scheelite holmium orthovanadate
functional: r²SCAN
energy of formation: -3.30 eV/atom